SrBe4ZrO7 (space group P63mc) was studied in r2SCAN, quasi-harmonic to first order, where its mean linear thermal expansion coefficient at 300 K from r2SCAN equals 6.0 ppm/°C, its mean linear CTE (300–1000 K, r2SCAN) equals 8.3 ppm/°C, its average Grüneisen parameter at 300 K (r2SCAN) equals 1.20 and its α_V B_T (300 K, r²SCAN) equals 3.36 MPa/K.